## amorphous In-Zn oxide (In:Zn = 1:1), O atom (bonded to 3 In and 1 Zn at 1.98 to 2.28 Å), defect-free, quenched sample 1
LAK on r2SCAN geometries results
remark: such values missed their lab check; a learned potential made the glass
¹⁷O quadrupolar coupling constant C_Q: 1.60 MHz